First-principles data

Formula  System  Method  Remark  ⁷¹Ga quadrupolar coupling constant C_Q [MHz]  EFG tensor asymmetry
melt-quenched amorphous InGaZnO₄ (quench rate 270 K/ps)  Ga atom (with a share of the trapped electrons; neighbours O at 1.89, 1.90, 1.95 and 2.19 Å; nearest metal Zn at 2.60 Å; 3.64 Å from the defect) at an O vacancy holding one H (charge -1; as H on metal; the missing O was bonded to 2 In and 2 Zn; nearest metals Zn at 1.8 Å, In at 2.1 Å, Zn at 2.1 Å, In at 2.4 Å and Ga at 3.3 Å)  LAK on r2SCAN geometries  such values missed their lab check; a learned potential made the glass; it may ionize in a larger cell; metals trap two of the electrons, and in HSE06 such forms are almost never as stable as charge +1  18.1  0.64